DFT results

Compound; Symmetry; Case; Theory; Remark; Result
Tl2Se5; C2/m, no. 12; (010) facet, 12.3 Å thick; WC; -; IP 4.60 eV
TaNbO5; Cm, no. 8; -; MS2; -; formation energy -2.65 eV/atom
Zr5Sb3; P63/mcm; neutral Zr interstitial, 32-atom cell; DFT-r2SCAN; -; displacement d_max of the most displaced host atom 0.480 angstrom
Hf3Zr2N5; Cm, no. 8; neutral vacancy on the nitrogen sublattice (site 3 of 5), 30 atoms per supercell, pure elements as reference; r2SCAN+SOC; doubtful: it includes the strain energy of another functional's geometry; energy of formation 3.71 eV